DFT results

RPBE at r2SCAN's lattice predicts that a P-for-O substitution (P_{O}) in monoclinic HfO₂ (charge -1, at a 3-fold site of O, C1 symmetry, atom: the defect's P, with 4 Hf and 7 O as neighbours) has an ωE (stiffest axis, all other atoms clamped) of 510 cm-1.
r2SCAN predicts that a B-for-Si substitution next to interstitial C (B_{Si}–Cᵢ) in 4H-SiC (4H polytype, charge -1, Cs symmetry, atom: the defect's C, with 1 B and 2 C as neighbours) has an ωE (stiffest axis, all other atoms clamped) of 1003 cm-1, a middle principal Einstein frequency of the atom with the rest of the lattice held fixed of 655 cm-1 and a ν̃_E (softest axis, all other atoms fixed) of 572 cm-1.
r2SCAN predicts that a C-for-O substitution (C_{O}) in alpha-quartz SiO₂ (charge +2, C1 symmetry, atom: the defect's C, with 1 O and 2 Si as neighbours) (remark: further local modes may be missing) has an ωE (stiffest axis, all other atoms clamped) of 1174 cm-1, a middle principal Einstein frequency of the atom with the rest of the lattice held fixed of 777 cm-1 and a ν̃_E (softest axis, all other atoms fixed) of 539 cm-1.
r2SCAN predicts that a Ge-for-Zr substitution next to a N-for-O substitution (Ge_{Zr}–N_{O}) in baddeleyite (ZrO₂) (charge +3, at a 3-fold site of O, C1 symmetry, atom: the defect's N, with 2 O, 1 Ge and 1 Zr as neighbours) has an ωE (stiffest axis, all other atoms clamped) of 827 cm-1, a middle principal Einstein frequency of the atom with the rest of the lattice held fixed of 654 cm-1 and a ν̃_E (softest axis, all other atoms fixed) of 578 cm-1.
r2SCAN predicts that substitutional Al next to C at an interstitial site (Al_{Si}–Cᵢ) in diamond cubic Si (charge 0, C2v symmetry, atom: the defect's C, with 2 Si and 1 Al as neighbours) has an ωE (stiffest axis, all other atoms clamped) of 872 cm-1, a middle principal Einstein frequency of the atom with the rest of the lattice held fixed of 657 cm-1 and a ν̃_E (softest axis, all other atoms fixed) of 268 cm-1.
r2SCAN predicts that an O-for-N substitution next to an O-for-N substitution (O_{N}–O_{N}) in β-Si₃N₄ (charge 0, C1 symmetry, atom: the defect's O with the shorter distance to its nearest Si, with 2 Si as neighbours) (remark: the structure may be metastable in r2SCAN) has an ωE (stiffest axis, all other atoms clamped) of 1023 cm-1, a middle principal Einstein frequency of the atom with the rest of the lattice held fixed of 420 cm-1 and a ν̃_E (softest axis, all other atoms fixed) of 351 cm-1.